* NpSe₃ [P2₁/m], sheet, number of layers: 2: HSE06+D3(BJ) ionization energy 5.85 eV
* PbKP [P6₃mc], (112̄0) face, film 4.1 angstroms in thickness: HSE06 hybrid DFT ionization energy 3.38 eV
* IrCuS₂ [P2₁/m], (010) face, film 12.5 angstroms in thickness: HSE12 ionization energy 5.94 eV
* Zn₂Ge₃O₈, (100) film, approximately 10 Å thick, indexed in the ordered unit cell, with Cd on the outermost Zn sites: DFT (PBEsol) ionization energy 4.90 eV
* Ag₂SiAs₂ [I4̄2d], (110) face, film 7.2 angstroms in thickness: HSE06 hybrid DFT ionization energy 5.26 eV
* LaFI₂, substitutional bismuth on the lanthanum site (Bi_La) in a sheet, 1 out of 9: DFT-LDA ionization energy 6.67 eV
* GeSbTe3 [R-3], sheet, 2 layers: optB86b-vdW ionization energy 4.90 eV
* GaAgScLa [F4̄3m], (110) face, film 5.1 angstroms in thickness: HSE06 hybrid DFT ionization energy 2.83 eV
* CdMgS₂ [Pna2₁], (010) face, film 8.1 angstroms in thickness: EV93 ionization energy 6.10 eV
* HgMgI₂ [R3̄m], (112̄0) face, film 10.2 angstroms in thickness: optPBE-vdW ionization energy 5.79 eV
* ScOCl [Pmmn], sheet, number of layers: 2: r2SCAN+rVV10 ionization energy 8.69 eV
* ZrMgO₃ [R3̄], (0001) face, film 9.4 angstroms in thickness: HSE06 hybrid DFT ionization energy 6.66 eV